Simulation summary

Task: estimate the r²SCAN+rVV10 result for ZnCu2GeTe2S2(110) surface in P1 (remark: may be polar).
Answer: E_surf 0.59 J/m2

Q: What does r²SCAN give for Pt3IrW2V2(112) surface in I-4m2?
A: The E_surf is 2.90 J/m2.

Task: estimate the r²SCAN result for Nb3BiNa9K3O16(13-41) surface in R3m.
Answer: E_surf 0.54 J/m2

Q: What does r²SCAN give for ZnCuAgSiS4(101) surface in I-4 (remark: may be polar)?
A: The E_surf is 0.52 J/m2.

Task: estimate the r²SCAN result for the (302) surface of BaLa2O4 in Pnma.
Answer: E_surf 0.80 J/m2

Task: estimate the r²SCAN result for the (001) surface of Zr2Si in I4/mcm.
Answer: E_surf 2.12 J/m2

Task: estimate the r²SCAN result for AlIr3FeLi(11-20) surface in P-6.
Answer: E_surf 1.91 J/m2

Task: estimate the r²SCAN result for Hg2Au2Pd4Sb(061) surface in Cmmm.
Answer: E_surf 0.78 J/m2

Q: What does PBEsol give for Cu2MgSi2(103) surface in I4/mmm?
A: The E_surf is 1.21 J/m2.

Task: estimate the r²SCAN result for RhBiS(201) surface in P213.
Answer: E_surf 1.11 J/m2

Q: What does r²SCAN+rVV10 give for SnSbSe2S2(0001) surface in P-3m1?
A: The E_surf is 0.14 J/m2.

Task: estimate the r²SCAN result for Ir3Tb2Si(10-11) surface in P63/mmc.
Answer: E_surf 1.68 J/m2

Q: What does r²SCAN give for the (100) surface of Li4SrMg4 in I4/mmm?
A: The E_surf is 0.45 J/m2.

Task: estimate the r²SCAN+rVV10 result for Mo3CsSe3(21-30) surface in P63/m.
Answer: E_surf 0.36 J/m2

Task: estimate the r²SCAN result for IrOsTa(013) surface in Pnma.
Answer: E_surf 2.64 J/m2

Task: estimate the r²SCAN result for ZrMgAs2(001) surface in I41/amd.
Answer: E_surf 0.61 J/m2

Task: estimate the r²SCAN+rVV10 result for Be4TeSe3(011) surface in Pmm2.
Answer: E_surf 0.94 J/m2

Q: What does r²SCAN+rVV10 give for ZnCdCuTe3(401) surface in C2/m?
A: The E_surf is 0.31 J/m2.

Task: estimate the r²SCAN result for the (211) surface of TmNiC2 in Amm2 (no spin).
Answer: E_surf 1.86 J/m2

Task: estimate the r²SCAN result for HfBa23N8F24(001) surface in Cm (remark: may be polar).
Answer: E_surf 0.38 J/m2

Q: What does r²SCAN give for Zn2Ag13(11-1) surface in P-1?
A: The E_surf is 0.94 J/m2.

Q: What does r²SCAN give for Ti4CaNa3Si8O24(110) surface in P2?
A: The E_surf is 0.99 J/m2.

Task: estimate the r²SCAN result for Ti2TlRbO5(010) surface in Cm.
Answer: E_surf 0.52 J/m2

Task: estimate the r²SCAN result for Sn5O6(100) surface in P21/c.
Answer: E_surf 0.08 J/m2